Calculations on ThPu2Se3 (C2/m) with r2SCAN+rVV10 yield an electronic DOS at the Fermi energy of 0.62 per eV per atom.

Calculations on Y2AgSi3 (Imm2) with r2SCAN yield an electronic DOS at the Fermi energy of 0.31 per eV per atom.

With r2SCAN, we obtain for TaNiRuPt (Pmmm) an electronic DOS at the Fermi energy of 0.37 per eV per atom.

With r2SCAN, we obtain for V6AlSn (Pm-3) an electronic DOS at the Fermi energy of 0.81 per eV per atom.